DFT results

When Ta2WB6 in R-3m is calculated with PBEsol, the lowest Γ-point phonon frequency excluding acoustic modes (imaginary reported as negative) is 77.09 cm⁻¹. When BeCdPb2Bi4 in I-4, #82 is calculated with PBEsol, the lowest Γ-point phonon frequency excluding acoustic modes (imaginary reported as negative) is 20.12 cm⁻¹. When Ba2AsPS6 in R3 (on the lattice of Ca2AsPS6) is calculated with MACE-MPA-0+D3(BJ) (machine-learned potential), the lowest Γ-point phonon frequency excluding acoustic modes (imaginary reported as negative) is -86.83 cm⁻¹. When BaVNiP2 in I-4m2 (+1.6% biaxial strain in the (110) plane, other dimensions held) is calculated with r2SCAN, the lowest Γ-point phonon frequency excluding acoustic modes (imaginary reported as negative) is 73.31 cm⁻¹. We ran MACE-MPA-0 (machine-learned potential) on Ti2AlN in P6_3/mmc, #194 (+2% [1-100] uniaxial strain) and found that its lowest Γ-point phonon frequency excluding acoustic modes (imaginary reported as negative) is 100.1 cm⁻¹. We ran r2SCAN+D4 on BaCdS2O8 in R-3, #148 and found that its lowest Γ-point phonon frequency excluding acoustic modes (imaginary reported as negative) is 86.43 cm⁻¹, its average electronic part of the relative permittivity is 2.818, its long-wavelength index of refraction (isotropic average) is 1.679 and its refractive index difference ne − no is -0.019. We ran PBEsol on stannite CuMn2InSe4 (biaxial ε∥ = -1.5%, (001) plane) and found that its lowest Γ-point phonon frequency excluding acoustic modes (imaginary reported as negative) is 53.09 cm⁻¹. We ran PBEsol on PdSn2 in Fm-3m, #225 (uniaxial strain ∥ [001]: +3%, transverse dimensions constant) and found that its lowest Γ-point phonon frequency excluding acoustic modes (imaginary reported as negative) is 113.8 cm⁻¹. When TiMnTe4 in P-3m1, #164 (under 1.5 GPa) is calculated with rVV10, the lowest Γ-point phonon frequency excluding acoustic modes (imaginary reported as negative) is 30.11 cm⁻¹. We ran vdW-DF-C09 on Cd4S3Se in I4/mmm, #139 and found that its lowest Γ-point phonon frequency excluding acoustic modes (imaginary reported as negative) is 35.98 cm⁻¹. When MgCuAl in Imma, #74 (under 5 GPa) is calculated with PET-OMAD-S (machine-learned potential), the lowest Γ-point phonon frequency excluding acoustic modes (imaginary reported as negative) is 83.70 cm⁻¹. When CaMo2O4 in I4_1/amd, #141 (uniaxial strain ∥ [100]: +3.6%, transverse dimensions constant) is calculated with PBEsol, the lowest Γ-point phonon frequency excluding acoustic modes (imaginary reported as negative) is -311.2 cm⁻¹.